DFT results

SiO2 on strained Si0.5Ge0.5(001), lattice-matched in-plane to Si, Si dangling bond (backed by two Si and one Ge, a model of the Pb1 centre) near the interface, 1.0 Å into the Si0.5Ge0.5 from interface 1, total charge 0, reaction: Si• + H2O → Si-OH + H | HSE06 (remark: one path at one site in one model; the bonds that change differ from those named; the released atom ends up bonded, not free; an end point may not be fully relaxed; the products have a lower arrangement; the end differs between HSE06 and r2SCAN; not checked against measurements) | activation energy of the reverse reaction: 1.22 eV | reaction energy ΔE_r (E_FS − E_IS): 0.57 eV
GaP(110) surface without adsorbates, reaction Mg (adatom) + Ga (top layer) → Mg (top layer) + Ga (adatom) (an adatom's exchange into the top layer), 1.25 nm² slab cell | r2SCAN+rVV10 (remark: not checked against measurements) | reverse reaction barrier: 1.17 eV